Calculated properties

When a surface O atom (bonded to 2 Hf, and to Si of the adsorbate; level with the adsorbate-free surface's top heavy atom) beside intact adsorbed Si2H6 on clean (1̄11) face of HfO₂ in the monoclinic phase (adsorbed at an areal density of 0.76/nm²) is calculated with r²SCAN ΔSCF on r²SCAN+rVV10 geometries (remark: its lab check passed, but had no case like this; at best metastable, as a reacted form is lower), the core-level O 1s binding energy (from the vacuum level of the adsorbate-free surface, calibrated to one measured line) is 535.40 eV, the core-level O 1s binding-energy shift (relative to the substrate's own line) is -0.08 eV, the initial-state part of the O 1s shift (relative to the substrate's own line) is -0.49 eV and the final-state (screening) part of the O 1s shift (relative to the substrate's own line) is 0.41 eV.